First-principles data

According to r2SCAN + Landauer transport, P on the Ni site at the (011) twin boundary in MnP-type NiSi (solute coverage 3.01 atoms/nm²) (remark: this method missed its lab check on pure metals' clean boundaries; the solute changed the boundary's structure; may not be converged) has a specific resistance added to the clean boundary's of 0.31 fΩ m², a specific resistance of 2.15 fΩ m², a mean electron reflection probability of 54.8 % and a Landauer conductance per area of 0.2546 ×10¹⁵ S/m².

According to r2SCAN+rVV10, the band of the symmetric N-H stretch of hydrogen-bonded NH2 bonded to Si (one mode per cell) at the reacting site before the step N-MoCl4* + NH3 → N-MoCl3(NH2)* + HCl (earlier: MoCl5 binds at N-H and loses Cl as HCl; one surface proton had also moved) on β-Si3N4(0001) (NH2: 6.0 nm⁻², NH: 6.0 nm⁻²) (lateral cell size 1.5 nm²) has a mean length of the stretching bonds of 1.014 Å, a Cartesian force constant between the bond's two atoms (along the bond) of 40.6 eV/Å² and a hydrogen-bond length from H to Cl or N of 2.43 Å.

According to rev-vdW-DF2, the reaction AlCl* + H* → Al* + HCl* on Al-terminated θ-CuAl2(001) (remark: this method missed its lab check; only an estimate, as no saddle converged; the top lies below the separated reactants or products) has an activation barrier from the separately adsorbed reactants of 1.20 eV.

At the scalar-relativistic r2SCAN level, the magnesium–bromine neutral-atom pair in isolation (spin-polarized (unrestricted), lowest state found) shows an expectation value of S² (0.5 Å apart) of 0.75, an expectation value of S² (0.7 Å apart) of 0.76, an expectation value of S² (0.8 Å apart) of 0.76, an expectation value of S² (0.9 Å apart) of 0.76, an expectation value of S² (1 Å apart) of 0.76 and an expectation value of S² (1.1 Å apart) of 0.75.

At the RPBE//r2SCAN+rVV10 level, the reaction C2H2(g) → C2H2* (addition to dangling bonds; one C atom bonds to each site) at the two atoms of one dimer (bare Si and bare Si) on clean silicon (001) surface with a 2×1 reconstruction (2.36 nm² slab cell) (remark: not checked against measurements; one of the step's bonds has already formed) shows an adsorption energy before reaction (negative if bound) of -0.16 eV.

According to RPBE//rev-vdW-DF2, the reaction Ru(CH2C(CH)CH2)* → Ru* + CH2C(CH)CH2* on Ru(10-15) (remark: this method puts whole depositions too far uphill) has a reaction energy (each species adsorbed separately) of -0.14 eV.

According to r2SCAN+rVV10//rev-vdW-DF2, the reaction Ti(CH3)Cl3(g) + 2 [AlI3]2(g) + 13/2 H2(g) → TiAl(s) + 3 AlCl(g) + CH4(g) + 12 HI(g) (remark: this method missed its lab check, putting depositions too far uphill) has an electronic reaction energy of 18.17 eV, a reaction free energy with each gas at 1 bar (200 °C) of 13.10 eV, a reaction free energy with each gas at 1 bar (300 °C) of 12.13 eV and a reaction free energy with each gas at 1 bar (400 °C) of 11.19 eV.

At the RPBE//rev-vdW-DF2 level, the elementary step CH3C(CH)CH2* + O* → CH3C(CH)CH* + OH* on Mo(321) (remark: not checked against measurements) shows a reaction energy (each species adsorbed separately) of 0.08 eV.

According to HSE06 ΔSCF on r2SCAN+rVV10 geometries, a Hf atom (bonded to 4 O, and to O of the surface) of intact adsorbed Hf(OMe)4 on amorphous SiO2 with a surface OH density of 4.1 nm⁻² (at a coverage of 0.69/nm²) (remark: its lab check passed, but had no case like this; one small patch, and a learned potential made the glass; the surface is metastable, as it has a lower form; its calibration, in a metal, may not carry over; less sure for a transition metal in a compound) has a core-level Hf 4f7/2 binding energy (from the vacuum level of the adsorbate-free surface, calibrated to one measured line) of 22.02 eV.

At the CCSD(T)//ωB97X-D3(BJ) level, CF3O⁻ formation by electron attachment to gas-phase CF3OO with loss of a neutral oxygen atom (parent molecule: trifluoromethylperoxyl radical) (remark: not checked against measurements) shows a thermochemical threshold energy at 0 K of -1.95 eV.

According to r2SCAN+rVV10, a wurtzite Al0.67Sc0.33N(0001) thin-film capacitor with its top and bottom Pt(111) electrodes shorted together (8 cation planes thick, ordered alloy with zigzag chains of the rarer cation, fcc Pt strained to fit the film, abrupt single-domain model, with Mg in place of all the outermost cations at its top interface, polarized toward the top interface, polarity named as it started) (remark: not checked against measurements) has a mean out-of-plane polar cation-anion offset in the bulk of 0.50 Å.

According to RPBE, C2SiTi3 (No. 194) (remark: not checked against measurements) has a ballistic conductance per area (across the (0001) plane) of 0.443 ×10¹⁵ S/m², a ballistic conductance per area (across the (10-10) plane) of 0.455 ×10¹⁵ S/m², a ballistic conductance per area (across the (11-20) plane) of 0.456 ×10¹⁵ S/m², a ballistic conductance per area (across the (10-11) plane) of 0.464 ×10¹⁵ S/m² and a ballistic conductance per area (mean over all planes) of 0.480 ×10¹⁵ S/m².